Calculated properties

With rev-vdW-DF2, we obtain for F adatom on the Ir(111) surface with an initial O areal density of 5.8 nm⁻² (1.03 nm² cell) a net Bader charge on the adsorbate of -0.55 e, a work function change on adsorption of 0.35 eV and a highest harmonic wavenumber of the adsorbate of 508 cm-1.

Calculations on CF2 on F/H-terminated AlN(10-10) (one F atop every surface Al, one H atop every surface N) (coverage 1.08 per nm², intact) with r2SCAN+rVV10 (remark: at best metastable, as a reacted form is lower in r2SCAN+rVV10) yield a net Bader charge on the adsorbate of 0.03 e and a vacuum level shift on adsorption of -0.38 eV.

With r2SCAN+rVV10, we obtain for HBr adsorbed on bare tetragonal SrTiO3(001), TiO2-ended (coverage 0.83 per nm², intact) (remark: the real surface's reconstruction is left out; at best metastable, as a reacted form is lower in r2SCAN+rVV10) a net Bader charge on the adsorbate of 0.03 e and a vacuum level shift on adsorption of -0.39 eV.

Calculations on InMe3 adsorbed on bare Ag(111) (coverage 0.87 per nm², intact) with r2SCAN+rVV10 yield a net Bader charge on the adsorbate of -0.13 e and a work function change on adsorption of -0.06 eV.

With rev-vdW-DF2, we obtain for Ru(Me-amd)2(CO)2 adsorbed on Al-terminated RuAl(100) precovered with 14.9 Al per nm² (1.61 nm² cell, Me-amd: N,N'-dimethylacetamidinate) (remark: the surface itself rearranges; the layer is metastable) a net Bader charge on the adsorbate of -3.27 e, a work function change on adsorption of -0.72 eV and a highest harmonic wavenumber of the adsorbate of 3050 cm-1.

With r2SCAN+rVV10, we obtain for WF6 on the bare Ge(111) (2×2) adatom–rest-atom surface (coverage 0.60 per nm², intact) a net Bader charge on the adsorbate of -0.67 e and a vacuum level shift on adsorption of 0.81 eV.

With rev-vdW-DF2, we obtain for SiH2Cl2 adsorbate on the Si-terminated (011) surface of IrSi (axis setting b < a < c) precovered with 10.2 F atoms per nm² (1.57 nm² cell) (remark: the surface itself rearranges; the layer rearranges into a lower form than its reference; an adsorbed state may be short-lived; it may split as it lands; the layer has a lower arrangement that the search missed; the search may have missed a lower arrangement of the layer; may include a further rebuilding of the surface) a net Bader charge on the adsorbate of 0.18 e, a work function change on adsorption of -0.30 eV and a highest harmonic wavenumber of the adsorbate of 2284 cm-1.

Calculations on C2H6 on the GaN(0001) surface with 3/4 ML OH and 1/4 ML H2O on the top Ga atoms (coverage 0.95 per nm², intact) with r2SCAN+rVV10 (remark: the slab has an unscreened polarization field; the surface is metastable, as it has a lower form) yield a net Bader charge on the adsorbate of 0.00 e and a vacuum level shift on adsorption of -0.02 eV.

With r2SCAN+rVV10, we obtain for SiH3(NiPr2) adsorption on Si0.5Ge0.5(100), each dimer OH-terminated at Si and H-terminated at Ge, in an alternating (zigzag) arrangement along the row (coverage 0.82 per nm², intact) (remark: one random arrangement of the alloy) a net Bader charge on the adsorbate of 0.06 e and a vacuum level shift on adsorption of -0.36 eV.

Calculations on ZrCp(NMe2)3 adsorbed on hydroxylated wurtzite ZnO(0001), with 5.6 bridging OH per nm² (coverage 0.92 per nm², intact) with r2SCAN+rVV10 (remark: partly dissociated, with a bond stretched by over 18%; the slab has an unscreened polarization field; a bond of the surface opens) yield a net Bader charge on the adsorbate of 0.05 e and a vacuum level shift on adsorption of 1.60 eV.

Calculations on MoCl5/Si(110):H, with each top-layer Si bonded to a single H (coverage 0.80 per nm², intact) with r2SCAN+rVV10 (remark: the gap nearly closes, so it's sensitive to the cell and method) yield a net Bader charge on the adsorbate of -0.22 e, a vacuum level shift on adsorption of 0.31 eV and a magnitude of the adsorbate's Hirshfeld spin moment of 1.18 μB.

Calculations on the NF3 adsorption complex on clean Al(111) (coverage 0.91 per nm², intact) with r2SCAN+rVV10 (remark: at best metastable, as a reacted form is lower in r2SCAN+rVV10; some Bader basins are ill defined) yield a net Bader charge on the adsorbate of -0.04 e.